DFT results

Pd (No. 225), P in an interstitial position, ground-state site, P–Pd coordination number 6, phosphorus uptake from PH3 with H2 evolution | RPBE on rescaled r²SCAN geometries (remark: not checked against measurements; run without spin, though r2SCAN would give the crystal moments) | solution energy (without zero-point energy): -1.06 eV | solution energy (with zero-point energy from r2SCAN): -1.21 eV